Simulation summary

When P on the Ge site in rutile germanium oxide is calculated with r²SCAN with HSE06 band edges (remark: a further charge may be stable; this method missed its lab check), the highest stable charge state is 1 e and the minimum stable charge q_min is 0.00 e. When Sb on the Te site in α-molybdenum ditelluride is calculated with DD-RSH-CAM (remark: a further charge may be stable; this method missed its lab check), the highest stable charge state is 0.00 e and the minimum stable charge q_min is -1 e. When Ir on the Si site in zinc-blende silicon carbide is calculated with DD-RSH-CAM, the highest stable charge state is 1 e. When Er on the Zr site in HZO [Cmmm] is calculated with DD-RSH-CAM (remark: a lower state may be missing; the carriers may be the host's own; a charge may not be stable; a further charge may be stable; this method missed its lab check), the highest stable charge state is 1 e. When a Mg interstitial defect in gallium(III) nitride is calculated with DD-RSH-CAM (remark: a further charge may be stable; a lower state may be missing; this method missed its lab check), the highest stable charge state is 2 e and the minimum stable charge q_min is 0.00 e. When a substitutional Y atom in cubic diamond (carbon) is calculated with hybrid DFT (HSE06) (remark: a charge may not be stable; not checked against measurements), the highest stable charge state is 2 e. We ran r²SCAN with HSE06 band edges on N on O's site in tetragonal BaTiO3 [P4mm] (on the 2c site with 2 Ti neighbours at a mean 1.99 Å) (remark: the perfect host is probably unstable at 0 K; a further charge may be stable; this method missed its lab check) and found that its highest stable charge state is 5 e and its minimum stable charge q_min is -1 e. We ran hybrid DFT (HSE06) on a Si interstitial defect in 2H-molybdenum diselenide [P6_3/mmc] (remark: a lower state may be missing; this method missed its lab check) and found that its highest stable charge state is 2 e. When C on Cd's site in zinc-blende CdS [F-43m] is calculated with r²SCAN with HSE06 band edges, the highest stable charge state is 2 e and the minimum stable charge q_min is 0.00 e. We ran r²SCAN with HSE06 band edges on Tl on Si's site in diamond cubic Si [Fd-3m] (remark: a further charge may be stable; this method missed its lab check) and found that its highest stable charge state is 0.00 e and its minimum stable charge q_min is -1 e. When Co on the Mg site in magnesia is calculated with hybrid DFT (HSE06) (remark: this method missed its lab check), the highest stable charge state is 2 e and the minimum stable charge q_min is -1 e. We ran r²SCAN with HSE06 band edges on Cu on the In site in indium(III) nitride (remark: this method missed its lab check) and found that its highest stable charge state is 2 e and its minimum stable charge q_min is 0.00 e. We ran DD-RSH-CAM on Ge on the Y site in cubic yttrium(III) oxide [Ia-3] (Wyckoff 8a site, 6-fold coordinated by O, mean neighbour distance 2.28 Å) (remark: this method missed its lab check) and found that its highest stable charge state is 1 e and its minimum stable charge q_min is -1 e. We ran r²SCAN with HSE06 band edges on Sc on Ca's site in CaF2 [Fm-3m] (remark: this method missed its lab check) and found that its highest stable charge state is 1 e. We ran hybrid DFT (HSE06) on a C interstitial defect in monoclinic arsenic(III) selenide (remark: a lower state may be missing; a further charge may be stable; this method missed its lab check) and found that its highest stable charge state is 2 e and its minimum stable charge q_min is -2 e. We ran r²SCAN+rVV10 with HSE06 band edges on Ge on the Hf site in CdI2-type hafnium disulphide (remark: a charge may not be stable) and found that its highest stable charge state is 2 e. When Al on Ti's site in Pb2ZrTiO6 [R3m] is calculated with hybrid DFT (HSE06) (remark: a lower state may be missing; a further charge may be stable; not checked against measurements), the highest stable charge state is 1 e and the minimum stable charge q_min is -1 e. We ran r²SCAN with HSE06 band edges on Al on the Li site in LiNbO3-type lithium tantalate (remark: a further charge may be stable) and found that its highest stable charge state is 2 e and its minimum stable charge q_min is 1 e. We ran DD-RSH-CAM on a Cr interstitial defect in beta-gallia (remark: a lower state may be missing; a further charge may be stable; the carriers may be the host's own; a charge may not be stable; this method missed its lab check) and found that its highest stable charge state is 5 e. We ran DD-RSH-CAM on a Ta interstitial defect in β-molybdenum disilicide (remark: a lower state may be missing; the guest may have taken a host atom's site; a further charge may be stable; this method missed its lab check) and found that its highest stable charge state is 1 e and its minimum stable charge q_min is -1 e. When a B interstitial defect in cassiterite (stannic oxide) is calculated with hybrid DFT (HSE06) (remark: a lower state may be missing; this method missed its lab check), the highest stable charge state is 3 e and the minimum stable charge q_min is 0.00 e. We ran r²SCAN with HSE06 band edges on a Co interstitial defect in alpha-aluminum trifluoride [R-3c] (remark: a lower state may be missing; the carriers may be the host's own; a charge may not be stable; the guest may have taken a host atom's site) and found that its highest stable charge state is 3 e. When Ta on Si's site in GeSi3 [P-4m2] (an ordered alloy, on the 2g site with 2 Si + 2 Ge neighbours at a mean 2.38 Å) is calculated with hybrid DFT (HSE06) (remark: this method missed its lab check), the highest stable charge state is 1 e and the minimum stable charge q_min is -1 e. When a K interstitial defect in monoclinic hafnium dioxide [P2_1/c] is calculated with DD-RSH-CAM (remark: the carriers may be the host's own; a lower state may be missing; a further charge may be stable; this method missed its lab check), the highest stable charge state is 1 e and the minimum stable charge q_min is 0.00 e.